Calculations on CaCoZnIn3 (Cmcm) with PBE yield a net moment of 0.00 μB/atom.

With PET-OMAD-S (machine-learned potential), we obtain for Bi2O2Se (I4/mmm) (+1.5% shear strain between [100] and [001]) an energy relative to the unstrained cell of 0.148 meV/atom and a shear stress of 0.175 GPa.

Calculations on HfMoSe2Te2 (P2/m) with rev-vdW-DF2 yield a volume of 24.4 Å³/atom.

With PBE, we obtain for Pb4GeSeTe4 (R3m) a hole mass (harmonic mean over directions) of 0.179 m_e.

Calculations on SnBi (Cmce) with PBE yield a lattice constant a of 11.32 Å, a lattice constant b of 6.483 Å, a lattice constant c of 6.593 Å, a density of 8.998 g/cm³, a mean distance to the nearest neighbour of 3.233 Å and a shortest distance from Sn to its first shell of neighbours of 3.129 Å.

Calculations on ordered PbHf0.5Zr0.5O3 (P4/mmm) (at 6 GPa) with MACE-MPA-0+D3(BJ) (machine-learned potential) (remark: without LO-TO splitting) yield a top optical phonon of 802 cm-1.

Calculations on BaFe2S3 (Cmcm) (+3% shear strain between [100] and [001]) with AM05 yield a density of states within about 0.4 eV of the Fermi level of 0.627 states/eV per atom.

Calculations on YGaAlN3 (P1) with PBEsol yield a mean electron mass of 0.63 m_e.